Simulation summary

## K2LiAs [Cmcm], neutral K vacancy, 32-atom cell, from the pure elements
r²SCAN+D4 results
E_f: 1.65 eV